Simulation summary

Within DFT-PBEsol, BaSrZn4AlSn3 (I212121) is found to have an energy of mixing from Ba2Zn4AlSn3 and Sr2Zn4AlSn3 in the P-4m2 structure of 2.691 meV/atom.